crystal & system & functional & remark & ΔH_298 with respect to the isolated reactants [kJ mol⁻¹] \\
\hline
intermediate of the gas-phase ligand exchange Ir(acac)(cod) + SiH(CH3)3 → IrH(cod) + Si(CH3)3(OC(CH3)(CHC(CH3)(O))) & singlet, whose only reacting bonds are the old Ir-O and the new Ir-H; acac: acetylacetonate, cod: 1,5-cyclooctadiene & r2SCAN-D4//ωB97X-D3(BJ) & not checked against measurements & -34.3 \\
intermediate along the protonolysis pathway PtF$_{6}$(g) + HI(g) → PtF$_{5}$I(g) + HF(g) & triplet, whose only reacting bonds are the old Pt-F and the new H-F & ωB97M-V//ωB97X-D3(BJ) & not checked against measurements; strong spin-orbit coupling is left out & -291.6 \\
reactant complex of the gas-phase abstraction ScCp2Cl + SiCl3 → ScCp2 + SiCl4 & doublet & r2SCAN-D4//ωB97X-D3(BJ) & not checked against measurements & -56.9 \\
product adduct in the gas-phase ligand-exchange reaction of WBr₅ with Al(CH₃)₂Cl to give WBr₄Cl and Al(CH₃)₂Br & spin doublet & PBE0-D3(BJ)//ωB97X-D3(BJ) & not checked against measurements; strong spin-orbit coupling is left out & -99.1 \\
pre-reaction complex of the gas-phase protolysis WOF$_{4}$ + PH$_{3}$ → WO(PH$_{2}$)F$_{3}$ + HF & singlet & r2SCAN-D4//ωB97X-D3(BJ) & not checked against measurements & -43.6 \\
PtCl₂(CO)₂···CH₃CH₂OH precursor complex on the gas-phase protolysis pathway to Pt(CH₃CH₂O)Cl(CO)₂ + HCl & spin singlet & PBE0-D3(BJ)//ωB97X-D3(BJ) & not checked against measurements & -25.0 \\
reactant complex of the gas-phase protolysis Ni(tmeda)Cl2 + H2O2 → Ni(tmeda)(OOH)Cl + HCl & triplet; tmeda: tetramethylethylenediamine & ωB97M-V//ωB97X-D3(BJ) & not checked against measurements & -72.4 \\
pre-reaction complex for the gas-phase abstraction reaction ScBr$_{3}$ + GeH$_{3}$ → ScBr$_{2}$ + GeH$_{3}$Br & doublet & ωB97M-V//ωB97X-D3(BJ) & not checked against measurements & -46.2 \\
silylation intermediate (RuF₅ + Si₂Cl₆ → Ru(SiCl₃)F₄ + SiCl₃F, gas phase) & S = 3/2, reacting bonds limited to Ru-F (old) and Si-F (new) & PW6B95-D3(BJ)//ωB97X-D3(BJ) & not checked against measurements & -142.0 \\
reactant complex of the gas-phase oxidative addition Ir(Me-amd)(CO) + CH3CH2I → Ir(Me-amd)(C2H5)I(CO) & singlet; Me-amd: N,N'-dimethylacetamidinate & PW6B95-D3(BJ)//ωB97X-D3(BJ) & not checked against measurements & -134.8 \\
post-reaction complex of the gas-phase protolysis TiH$_{2}$I$_{2}$ + H$_{2}$ → TiH$_{3}$I + HI & singlet & ωB97M-V//ωB97X-D3(BJ) & not checked against measurements & 142.3 \\
product complex of the gas-phase ligand exchange Rh(C2H4)2(acac) + Si2H6 → RhH(C2H4)2 + CH3C(O)CHC(CH3)OSiH2SiH3 & singlet; acac: acetylacetonate & PW6B95-D3(BJ)//ωB97X-D3(BJ) & not checked against measurements & -83.8 \\
pre-reaction complex of the gas-phase ligand exchange ScHCl$_{2}$ + BH$_{3}$ → ScH$_{2}$Cl + BH$_{2}$Cl & singlet & r2SCAN-D4//ωB97X-D3(BJ) & not checked against measurements & -254.1 \\
reaction intermediate of CuCl + Ga(CH$_{3}$)$_{3}$ → Cu(CH$_{3}$) + Ga(CH$_{3}$)$_{2}$Cl (ligand exchange, gas phase) & singlet, with both the old and the new bonds & PBE0-D3(BJ)//ωB97X-D3(BJ) & not checked against measurements & -132.1 \\
Al(OH)Cl₂···H₂O precursor complex on the gas-phase protolysis pathway to Al(OH)₂Cl + HCl & spin singlet & r2SCAN-D4//ωB97X-D3(BJ) & not checked against measurements & -108.3 \\
pre-reaction complex of the gas-phase protolysis Ga(CH$_{3}$)(OH)$_{2}$ + H$_{2}$O → Ga(OH)$_{3}$ + CH$_{4}$ & singlet & ωB97M-V//ωB97X-D3(BJ) & not checked against measurements & -51.0 \\
Nb(OH)Cl₄···H₂O precursor complex on the gas-phase protolysis pathway to Nb(OH)₂Cl₃ + HCl & spin singlet & r2SCAN-D4//ωB97X-D3(BJ) & not checked against measurements & -65.8 \\
product complex of the gas-phase abstraction Ni(tmeda)Cl2 + Cl → Ni(CH3N(CH2)CH2CH2N(CH3)CH3)Cl2 + HCl & doublet; tmeda: tetramethylethylenediamine & PBE0-D3(BJ)//ωB97X-D3(BJ) & not checked against measurements; spin-contaminated & -131.9 \\
product complex of the gas-phase protolysis NiCp(NO) + HI → NiI(NO) + CpH & singlet & PBE0-D3(BJ)//ωB97X-D3(BJ) & not checked against measurements; spin-contaminated & -39.1 \\
the product complex of the gas-phase protolysis Ta((CH3)3CN)(N(CH3)2)3 + N2H4 → Ta((CH3)3CN)(N(CH3)2)2(NH2NH) + HN(CH3)2 & singlet & r2SCAN-D4//ωB97X-D3(BJ) & not checked against measurements & -69.3 \\
the reactant complex of the gas-phase ligand exchange Rh(EtCp)(cod) + Al(CH3)3 → Rh(CH3)(cod) + Al(EtCp)(CH3)2 & singlet; cod: 1,5-cyclooctadiene & PW6B95-D3(BJ)//ωB97X-D3(BJ) & not checked against measurements & -44.7 \\
product complex for the gas-phase ligand-exchange reaction Co(CH$_{2}$CHCH$_{2}$)(CO)$_{3}$ + SiH(CH$_{3}$)$_{3}$ → CoH(CO)$_{3}$ + Si(CH$_{2}$CHCH$_{2}$)(CH$_{3}$)$_{3}$ & singlet & r2SCAN-D4//ωB97X-D3(BJ) & not checked against measurements & -27.1 \\
the reactant complex of the gas-phase ligand exchange RhHCl2 + BH3 → RhH2Cl + BH2Cl & triplet & PW6B95-D3(BJ)//ωB97X-D3(BJ) & not checked against measurements & -86.0 \\
an intermediate of the gas-phase ligand exchange CoCl2 + AlI3 → CoClI + AlClI2 & quartet, with both the old and the new bonds & r2SCAN-D4//ωB97X-D3(BJ) & not checked against measurements & -157.0 \\
product complex of the gas-phase protolysis Ni(EtCp)2 + HCl → Ni(EtCp)Cl + EtCpH & triplet; EtCpH: 1-ethylcyclopentadiene & PBE0-D3(BJ)//ωB97X-D3(BJ) & not checked against measurements & -38.3 \\
bound adduct of Al(N(CH$_{3}$)$_{2}$)3 and O that precedes the gas-phase abstraction to Al(CH$_{3}$NCH$_{2}$)(N(CH$_{3}$)$_{2}$)2 + OH & triplet & r2SCAN-D4//ωB97X-D3(BJ) & not checked against measurements & -278.0 \\
product complex of the gas-phase abstraction Ir(EtCp)(CO)2 + O → Ir(cyclo[C(CHCH3)CHCHCHCH])(CO)2 + OH & triplet & r2SCAN-D4//ωB97X-D3(BJ) & not checked against measurements & -164.3 \\
reactant complex of the gas-phase abstraction Ir(Me-amd)(CO)2 + CH3 → Ir(CH3NC(CH3)NCH2)(CO)2 + CH4 & doublet; Me-amd: N,N'-dimethylacetamidinate & PBE0-D3(BJ)//ωB97X-D3(BJ) & not checked against measurements & -7.2 \\
pre-reaction complex of the gas-phase ligand exchange WH$_{2}$(O)Cl$_{2}$ + BH$_{3}$ → WH$_{3}$(O)Cl + BH$_{2}$Cl & singlet & PW6B95-D3(BJ)//ωB97X-D3(BJ) & not checked against measurements & -98.0 \\
product complex for the gas-phase ligand-exchange reaction Pt(CH$_{3}$)F$_{5}$ + Al(CH$_{3}$)$_{3}$ → Pt(CH$_{3}$)$_{2}$F$_{4}$ + Al(CH$_{3}$)$_{2}$F & triplet & r2SCAN-D4//ωB97X-D3(BJ) & not checked against measurements; a species has a lower, rearranged form; strong spin-orbit coupling is left out; a species is a high-lying triplet, not what would really form & -579.3 \\
the product complex of the gas-phase ligand exchange Ru(acac)2(CO)2 + Al(CH3)3 → Ru(acac)(CH3)(CO)2 + Al(acac)(CH3)2 & singlet; acac: acetylacetonate & r2SCAN-D4//ωB97X-D3(BJ) & not checked against measurements & -165.6 \\
pre-reaction complex of the gas-phase ligand exchange TaH$_{2}$F$_{3}$ + SiH$_{4}$ → TaH$_{3}$F$_{2}$ + SiH$_{3}$F & singlet & PW6B95-D3(BJ)//ωB97X-D3(BJ) & not checked against measurements & -33.0 \\